When trigonal SnGe₄Si(11-20) (P3m1, no. 156) (H-terminated 6.2 Å slab) is calculated with PET-OMat-S+D3(BJ) (machine-learned potential), the surface energy relative to the bulk and H2 molecules is 0.337 J/m².

When orthorhombic SnHfO₄(100) (Cmmm, no. 65) (film thickness 10.1 Å) is calculated with HSE06@PBE, the theoretical band gap is 2.9 eV.

When orthorhombic MoWO₆ (Pmn2₁, no. 31) is calculated with rev-vdW-DF2, the electron effective mass is 0.77 m_e.

We ran HSE06@PBE on monoclinic Ge₂Si(100) (C2/m, no. 12) (H-terminated 11.9 Å slab) and found that its ionization potential is 4.7 eV.